Simulation summary

gaseous Ta(NtBu)(NEt2) (name: (tert-butylimido)(diethylamido)tantalum) was studied in G0W0@ωB97X-D3(BJ)//ωB97X-D3(BJ) (remark: not checked against measurements), where its negative of the energy of occupied level 25 relative to vacuum, counted from the highest, degenerate levels grouped equals 27.7 eV. gaseous La(iPr-fmd)2 (name: bis(N,N'-diisopropylformamidinato)lanthanum) was studied in G0W0@ωB97X-D3(BJ)//ωB97X-D3(BJ) (remark: not checked against measurements), where its negative of the energy of occupied level 25 relative to vacuum, counted from the highest, degenerate levels grouped equals 24.2 eV, its negative of the energy of occupied level 26 relative to vacuum, counted from the highest, degenerate levels grouped equals 24.6 eV, its negative of the energy of occupied level 27 relative to vacuum, counted from the highest, degenerate levels grouped equals 24.7 eV, its negative of the energy of occupied level 28 relative to vacuum, counted from the highest, degenerate levels grouped equals 25.0 eV, its negative of the energy of occupied level 29 relative to vacuum, counted from the highest, degenerate levels grouped equals 26.8 eV and its negative of the energy of occupied level 30 relative to vacuum, counted from the highest, degenerate levels grouped equals 28.8 eV. gaseous Fe(dmbd)(CO)2 (name: dicarbonyl(2,3-dimethylbutadiene)iron) was studied in G0W0@ωB97X-D3(BJ)//ωB97X-D3(BJ) (remark: not checked against measurements; a ground state's spin is unsure), where its negative of the energy of occupied level 25 relative to vacuum, counted from the highest, degenerate levels grouped equals 16.1 eV, its negative of the energy of occupied level 26 relative to vacuum, counted from the highest, degenerate levels grouped equals 16.2 eV, its negative of the energy of occupied level 27 relative to vacuum, counted from the highest, degenerate levels grouped equals 16.7 eV, its negative of the energy of occupied level 28 relative to vacuum, counted from the highest, degenerate levels grouped equals 18.8 eV, its negative of the energy of occupied level 29 relative to vacuum, counted from the highest, degenerate levels grouped equals 19.8 eV and its negative of the energy of occupied level 30 relative to vacuum, counted from the highest, degenerate levels grouped equals 21.6 eV. Within G0W0@ωB97X-D3(BJ)//ωB97X-D3(BJ), gaseous Ni(acac)2 (name: bis(acetylacetonato)nickel) (remark: not checked against measurements; a ground state's spin is unsure; spin-contaminated) is found to have a negative of the energy of occupied level 25 relative to vacuum, counted from the highest, degenerate levels grouped of 16.2 eV, a negative of the energy of occupied level 26 relative to vacuum, counted from the highest, degenerate levels grouped of 16.3 eV, a negative of the energy of occupied level 27 relative to vacuum, counted from the highest, degenerate levels grouped of 16.6 eV, a negative of the energy of occupied level 28 relative to vacuum, counted from the highest, degenerate levels grouped of 17.1 eV, a negative of the energy of occupied level 29 relative to vacuum, counted from the highest, degenerate levels grouped of 18.3 eV and a negative of the energy of occupied level 30 relative to vacuum, counted from the highest, degenerate levels grouped of 19.2 eV.